Simulation summary

At the r²SCAN level, an O atom (bonded to 1 In, 1 Ga and 2 Zn; to 2 In and 2 Zn without the defect; 1.78 Å from the defect) at an O vacancy holding one H (charge -1; as H on metal; the missing O was bonded to 2 In and 1 Zn; nearest metals In at 2.0 Å, In at 2.1 Å, Zn at 2.4 Å, Ga at 2.8 Å and Ga at 2.9 Å) in amorphous InGaZnO4 (remark: such values missed their lab check; a learned potential made the glass; metals trap two of the electrons, and in HSE06 such forms are almost never as stable as charge +1) shows a ¹⁷O quadrupole coupling C_Q (eQV_zz/h) of 2.22 MHz and an asymmetry parameter η of the electric field gradient tensor of 0.12.